## amorphous InGaZnO4 (cooled at 3 K/ps), Ga atom (neighbours O at 1.85, 1.92 and 1.94 Å; nearest metal Ga at 2.99 Å; 3.69 Å from the defect) with the most spin in its sphere at an O vacancy holding one H (charge 0; as H on metal; the missing O was bonded to 1 In and 2 Ga; nearest metals Ga at 1.8 Å, Ga at 2.2 Å, In at 2.4 Å, In at 3.2 Å and In at 3.7 Å)
r2SCAN meta-GGA results
remark: not checked against measurements; a learned potential made the glass; it may ionize in a larger cell; this method's Ga and In couplings were 30 to 70% too small in two measured radicals; the isotropic part lacks core polarization; this form is never the stable one in HSE06
isotropic hyperfine parameter for ⁶⁹Ga: 3831 MHz
smallest-magnitude principal value of the ⁶⁹Ga hyperfine tensor: 3768 MHz
intermediate-magnitude principal value of the ⁶⁹Ga hyperfine tensor: 3770 MHz
largest-magnitude principal value of the ⁶⁹Ga hyperfine tensor: 3954 MHz